Computed values

compound  space group  system  method  remark  result
paraguanajuatite (Bi₂Se₃)  -  Ge-for-Se substitution, Wyckoff 6c, CN = 3 (Bi), d_avg = 2.85 Å  DD-RSH-CAM  this charge state isn't settled  r_min(Ge–Bi), charge state q = -2 2.85 angstrom; off-center displacement of Ge (charge state -2) 0.46 angstrom
amorphous phase of Zn₂SiO₄  -  reaction Zn-O + HCl → Zn-Cl + H-O of one molecule with one Zn-O bond, at a single 1.92 Å bond chosen to give a low transition state and a low product, with the attacked Zn bonded to 4 O and the departing O bonded to 1 Si and 2 Zn at 94° and 153° to the bond  r²SCAN+rVV10  this method missed its lab check on reaction energies; a learned potential made the glass; other bonds change too; the search is unsure in glasses with a metal; the molecule splits at another bond first; the attacked bond doesn't fully break; counted from a lower form of the glass  reaction energy relative to the gas-phase molecule and the pristine glass (negative = exothermic) -2.20 eV
AlH2(Me-amd) adsorbed on Al-terminated NiAl(100)  -  Me-amd: N,N'-dimethylacetamidinate  rev-vdW-DF2  -  d(C–C) in the adsorbate 1.53 angstrom; longest Al-H bond length in the adsorbate 1.76 angstrom
rutile GeO2  P42/mnm  Co on Ge's site, charge 0, spin 1/2, about D2h symmetry, nucleus: O with 1 Co at 1.87 Å and 2 Ge at 1.89 Å, 1.87 Å from the atom with the most spin, mean of 2 alike  DD-PBE0 on HSE06 geometries  -  ¹⁷O isotropic hyperfine coupling constant -1.78 MHz; uniaxial hyperfine constant b of the oxygen-17 nucleus (A∥ = a + 2b) -10.7 MHz; oxygen-17 quadrupole coupling constant (QCC) 8.17 MHz; net spin within the atom's Voronoi cell 0.024 electrons